First-principles data

Task: estimate the r²SCAN+rVV10 result for PdF2 (space group P21/c).
Answer: m_h at 8° to the (100) plane normal 2.0 m₀, hole eff. mass (8° from c) 2.9 m₀ and b-axis hole effective mass 8.1 m₀

Task: estimate the DFT (r2SCAN) result for Co₉Y₂Zr (space group R3̄m).
Answer: electric field gradient (EFG) V_zz at yttrium nuclei -1.43 ×10²¹ V/m², EFG asymmetry parameter η at the Y site 0.00, electric field gradient (EFG) V_zz at zirconium nuclei 8.38 ×10²¹ V/m², EFG asymmetry parameter η at the Zr site 0.00, magnitude of e²qQ/h at the Zr site 35.6 MHz and max. NQR freq. (Zr) 10.7 MHz

Q: What does r²SCAN shifted to the HSE06 gap give for Bi₂Li₃PuS₆ (space group C2/m)?
A: The refractive index at 589 nm normal to the ab plane is 2.63, the n (λ = 589 nm, E at 12° to a) is 2.76 and the refractive index for 589 nm light polarised at an angle of 12° to the b-axis is 2.76.

Task: estimate the r²SCAN+rVV10 result for AtSb₅Sr₈ (space group I4̄).
Answer: electric field gradient (EFG) V_zz at astatine nuclei 4.40 ×10²¹ V/m² and EFG asymmetry parameter η at the At site 0.00

Task: estimate the DFT (r2SCAN) result for Au₅MgSr (space group I4̄m2).
Answer: minimum Mg–Au interatomic distance 2.71 Å, nearest-neighbour spacing d(Au–Au) 2.83 Å and minimum Sr–Au interatomic distance 3.11 Å

Q: What does r²SCAN+rVV10 give for Ag₂AlSe₄Tl (space group I4̄)?
A: The minimum Al–Se interatomic distance is 2.39 Å, the minimum Ag–Se interatomic distance is 2.62 Å and the minimum Tl–Se interatomic distance is 2.68 Å.

Q: What does DFT (r2SCAN) give for Cu₄Ge₃La₂Pd (space group P4̄m2)?
A: The absorptive part of the interband relative permittivity at 0.5 eV is 58, the absorptive part of the interband relative permittivity at 0.75 eV is 39, the absorptive part of the interband relative permittivity at 1 eV is 32, the absorptive part of the interband relative permittivity at 1.25 eV is 26, the absorptive part of the interband relative permittivity at 1.5 eV is 22 and the absorptive part of the interband relative permittivity at 2 eV is 16.

In experiments on CsGeSe4Sm (P212121), the band gap is 2.2 eV (orthorhombic).
Task: estimate the hybrid DFT (HSE06) result for CsGeSe₄Sm (space group P2₁2₁2₁) (remark: 4f levels left out).
Answer: calculated min. direct gap 2.63 eV

Q: What does r²SCAN+rVV10 give for Br₆RuTl₂ (space group P4/mnc)?
A: The net magnetization is 0.00 Bohr magnetons per atom.

Task: estimate the DFT (r2SCAN) result for the 193Ir Mössbauer spectrum of Ta3WIr4 (space group Pmmm).
Answer: site-averaged isomer shift δ_IS (rel. to Ir metal) 0.86 mm/s

Task: estimate the r²SCAN+rVV10 result for Y6IrBi2 (space group P-62m).
Answer: ⟨q_Bader⟩(Y) 1.32 e, ⟨q_Bader⟩(Ir) -3.65 e and ⟨q_Bader⟩(Bi) -2.13 e

Q: What does DFT (r2SCAN) give for CuFe₂Sc₅ (space group I4/mcm)?
A: The electron occupation of the 3d subshell per scandium atom is 1.9, the centre of gravity of the occupied Sc 3d states with respect to the Fermi energy is -1.49 eV, the electron occupation of the 3d subshell per iron atom is 6.9, the centre of gravity of the occupied Fe 3d states with respect to the Fermi energy is -2.36 eV, the electron occupation of the 3d subshell per copper atom is 9.7 and the centre of gravity of the occupied Cu 3d states with respect to the Fermi energy is -3.29 eV.